Simulation summary

Formula, Symmetry, System, Method, Remark, Result
rhombohedral ordered BaS₀.₂₅Se₀.₇₅, R3̄m, -, PBEsol, -, elastic constant C13 31.00 GPa; elastic constant C33 63.04 GPa; elastic constant C44 32.43 GPa; Hill-averaged Poisson ratio 0.263; aggregate compressional wave velocity VP 3.837 km s⁻¹; shear sound speed (polycrystalline) 2.176 km s⁻¹
HfGaAl, P4/nmm, -, OFR2, -, density of states within about 0.2 eV of the Fermi energy 0.386 states/eV per atom
hexagonal Na2 Se4 Ta1 V1(112̄0) surface, P6̄m2, 8.6 Å film, HSE06, -, valence band maximum below the vacuum level 4.48 eV
TlNbOBr4, C2, "sheet, 1 layer", r2SCAN+rVV10, -, cleavage energy 0.25 J/m2
orthorhombic Mo1 S8 Ta2 V1, Pmm2, -, optB86b-vdW, doubtful: it includes the strain energy of another functional's geometry, formation energy per atom -1.13 eV/atom
tetragonal Cu1 Hf1 Si2(100) surface, P4/nmm, 7.3 Å film, HSE06, -, density of states within about 0.2 eV of the Fermi energy 0.404 states/eV per atom
monoclinic ordered Sn₀.₅Si₃Ge₁.₅C₂, Cm, "neutral silicon vacancy (VSi) (site 3 of 6), 42-atom cell", rSCAN, -, density of states within about 0.4 eV of the Fermi energy 0.136 states/eV per atom
Ti2Cr2CN3, R-3m, -, PBEsol, -, elastic constant C13 188.1 GPa; elastic constant C33 475.6 GPa; elastic constant C44 187.4 GPa; maximum local spin moment 1.420 Bohr magnetons; Hill-averaged Poisson ratio 0.255; aggregate compressional wave velocity VP 9.144 km s⁻¹